CuCm$_{4}$O$_{7}$ (C2/m)
functional: r2SCAN
electron mass (along b): 0.79 m_e
electron mass (at 11° from a): 24 m_e

Ni$_{2}$FeY (P6$_{3}$/mmc)
functional: r2SCAN
magnetic moment: 0.00 μB per atom

CaSrAs$_{2}$O$_{7}$ (P$\bar{1}$)
functional: r2SCAN
field gradient Vzz (Sr): -7.89 ×10²¹ V/m²
field gradient's asymmetry (Sr): 0.92
quadrupole coupling size (Sr): 58.2 MHz
highest NQR line (Sr): 9.00 MHz
field gradient Vzz (Ca): -2.84 ×10²¹ V/m²
field gradient's asymmetry (Ca): 0.98

Ti$_{2}$LaSrO$_{6}$ (Pc)
functional: r2SCAN+U
electrons per atom (filled shells, La 5d): 1.1
band centre from the valence band top (filled shells, La 5d): -5.57 eV
electrons per atom (filled shells, La 4f): 0.2
band centre from the valence band top (filled shells, La 4f): -4.52 eV
electrons per atom (filled shells, Ti 3d): 2.0
band centre from the valence band top (filled shells, Ti 3d): -4.98 eV

CaPt2In2 (P21/m)
functional: r2SCAN
interband ε2 (3 eV): 8.4
interband ε2 (5 eV): 4.9

Bi$_{2}$AuCa (I4/mmm)
functional: r2SCAN+rVV10
states at the Fermi level: 0.47 per eV per atom

Au$_{3}$CuSr$_{2}$As$_{4}$ (P$\bar{4}$m2)
functional: r2SCAN
electrons per atom (filled shells, As 4p): 4.0
band centre from the Fermi level (filled shells, As 4p): -3.60 eV

InIr$_{3}$B (Pm$\bar{3}$m)
functional: r2SCAN
electrons per atom (filled shells, Ir 5d): 7.9
band centre from the Fermi level (filled shells, Ir 5d): -3.35 eV
electrons per atom (filled shells, In 5s): 1.1
band centre from the Fermi level (filled shells, In 5s): -7.31 eV
electrons per atom (filled shells, In 5p): 2.0
band centre from the Fermi level (filled shells, In 5p): -4.62 eV

Rh$_{3}$NbTi$_{4}$ (P4/mmm)
functional: r2SCAN
remark: elastically unstable
density: 8.02 g/cm³

SrIr2Ga3 (Cmcm)
functional: r2SCAN
nearest neighbours (Ir–Ga): 2.48 Å
nearest neighbours (Sr–Ga): 3.16 Å

Li5TlO4 (P42/nmc)
functional: r2SCAN
bulk modulus: 85 GPa

Cs3BS3 (P21/c)
functional: r2SCAN+rVV10
electron mass (along b): 1.1 m_e
electron mass (at 21° from [10−1]): 2.6 m_e
electron mass (at 5° from [101]): 5.1 m_e

Bi$_{2}$AlSc$_{6}$ (P$\bar{6}$2m)
functional: r2SCAN
volume: 24.2 Å³ per atom

Li2WSiN4 (I-4)
functional: r2SCAN
electrons per atom (filled shells, W 5d): 3.5
band centre from the valence band top (filled shells, W 5d): -3.57 eV
electrons per atom (filled shells, Si 3p): 1.0
band centre from the valence band top (filled shells, Si 3p): -4.11 eV
electrons per atom (filled shells, N 2p): 4.3
band centre from the valence band top (filled shells, N 2p): -2.31 eV

β-Zr (Im-3m)
functional: r2SCAN
wavelength (dip in reflectance): 500 nm
reflectance (dip in reflectance): 40 %

Ag$_{2}$Sc$_{3}$ (I4/mmm)
functional: r2SCAN
resistivity times mean free path along worst axis: 84.3 ×10⁻¹⁶ Ω m²